According to HSE06, Rb2TlTb3S6 (space group C2/m) (under an applied pressure of 1 GPa) has a largest spin moment on one atom of 5.986 μB.